Computed values

ZrSnO4 [P2/c] by HSE06 -> computed bandgap 5.3 eV
Cd$_4$GeSe$_6$ [Cc] by HSE06 -> computed smallest direct band-gap energy E$_g$,dir 1.66 eV; vs expt.: band gap = 1.77 eV (single crystal, direct, photocurrent quantum yield spectra)
Ti$_2$Sb [I4/mmm] by r2SCAN -> mass per unit volume 6.31 g/cm³, E$_{hull}$ (compound itself excluded from the hull) -29 meV atom⁻¹, cohesive energy of the solid 4.50 eV/atom, density of states at the Fermi level 0.72 per eV per atom
BaAc2Pd2Pt [Cmcm], (010) surface by r²SCAN+rVV10 -> E$_{vac}$ − E$_F$ 2.0 eV
CeRh$_3$B$_2$ [P6/mmm] by PBE -> mass per unit volume 9.68 g/cm³, E$_{hull}$ (compound itself excluded from the hull) 0 meV atom⁻¹, cohesive energy of the solid 6.36 eV/atom, density of states at the Fermi level 0.76 per eV per atom
TlSnBr$_3$ [Cmcm] by r²SCAN+rVV10 -> average volume per atom 33 Å^3/atom
MoS$_2$ doped to 10^19.5 cm⁻³ with niobium and grown at 700 °C with the anion chemical potential a fraction 0.7 of the way from the anion-poor to the anion-rich limit by our DFT code (r²SCAN) -> base-10 logarithm of the hole concentration per cm³ 19.04, dopant supersaturation -0.519 eV
Th$_2$CN [I4$_1$/amd] by r2SCAN -> average volume per atom 18 Å^3/atom
CsCeO2F [P4/mmm] by r²SCAN+rVV10 -> hole self-trapping energy 0.34 eV, energy of the self-trapped hole level above the valence band maximum 1.25 eV
LaPtSi$_3$ [I4mm] by r2SCAN -> formation enthalpy -0.9 eV/atom
magnesium-doped CuScO$_2$ with a dopant concentration of 10^19.98 cm⁻³, annealed at 350 °C after growth at 350 °C, an anion share of 1, a copper share of 1 and a hydrogen partial pressure of 10^−0.5 bar by VASP (PBEsol with hybrid band edges) (remark: hydrogen from H2 or its compound with the anion, whichever gives it the lower chemical potential) -> acceptor ionization energy 0.256 eV
YCdSn [Pnma] by PBEsol -> formation enthalpy -0.6 eV/atom